First-principles data

Calculations on the gas-phase dissociative ionization e⁻ + CHCl=CHCl → CHClCH⁺ (rearranged) + Cl + 2 e⁻ (parent molecule: (Z)-1,2-dichloroethylene) with r2SCAN-D4//ωB97X-D3(BJ) yield an Eth (thermochemical, 0 K) of 11.92 eV.
With PBE0-D3(BJ)//ωB97X-D3(BJ), we obtain for the gas-phase ion-pair formation e⁻ + Rh(O)H → RhO⁺ + H⁻ + e⁻ (remark: not checked against measurements) an Eth (thermochemical, 0 K) of 10.60 eV.
With ωB97M-V//ωB97X-D3(BJ), we obtain for electron-impact ion-pair formation from gas-phase Ir(PF3)4 yielding Ir(PF3)3⁺ and PF3⁻ (remark: not checked against measurements) an Eth (thermochemical, 0 K) of 9.53 eV.
With r2SCAN-D4//ωB97X-D3(BJ), we obtain for electron-attachment-induced CO loss from gas-phase AlBr3(CO) giving AlBr3⁻ (remark: not checked against measurements) an Eth (thermochemical, 0 K) of -1.10 eV.
With ωB97M-V//ωB97X-D3(BJ), we obtain for the gas-phase dissociative electron attachment e⁻ + HfCl3(Me-amd) → HfCl2(Me-amd)⁻ + Cl (Me-amd: N,N'-dimethylacetamidinato) (remark: not checked against measurements) an Eth (thermochemical, 0 K) of 4.68 eV.
With PBE0-D3(BJ)//ωB97X-D3(BJ), we obtain for the gas-phase dissociative electron attachment e⁻ + ZrH(NHMe)3 → Zr(NHMe)3 + H⁻ (remark: not checked against measurements) an Eth (thermochemical, 0 K) of 2.42 eV.
Calculations on the gas-phase dissociative ionization e⁻ + AlHMe2 → AlHMe⁺ + CH3 + 2 e⁻ with CCSD(T)//ωB97X-D3(BJ) (remark: not checked against measurements) yield an Eth (thermochemical, 0 K) of 10.12 eV.
Calculations on ion-pair production in the gas phase (e + HfFCl → HfCl⁺ + F⁻ + e) with B2GP-PLYP-D3(BJ)//ωB97X-D3(BJ) (remark: not checked against measurements) yield an Eth (thermochemical, 0 K) of 10.46 eV.
With r2SCAN-D4//ωB97X-D3(BJ), we obtain for electron-attachment-induced NH2 loss from gas-phase Hf(NH2)3 giving Hf(NH2)2⁻ (remark: not checked against measurements) an Eth (thermochemical, 0 K) of 4.24 eV.
Calculations on F-atom loss on electron ionization of gaseous BrF2 (products: BrF⁺ + F + 2 e⁻) with PBE0-D3(BJ)//ωB97X-D3(BJ) (remark: not checked against measurements) yield an Eth (thermochemical, 0 K) of 13.00 eV.
With r2SCAN-D4//ωB97X-D3(BJ), we obtain for the gas-phase dissociative ionization e⁻ + Mo(NtBu)2(OH)2 → Mo(NtBu)(OH)2⁺ + NtBu + 2 e⁻ (remark: not checked against measurements) an Eth (thermochemical, 0 K) of 11.18 eV.
Calculations on the gas-phase dissociative ionization e⁻ + Rh(acac)(CO) → Rh(acac)⁺ + CO + 2 e⁻ (acac: acetylacetonato) with PBE0-D3(BJ)//ωB97X-D3(BJ) (remark: not checked against measurements) yield an Eth (thermochemical, 0 K) of 9.22 eV.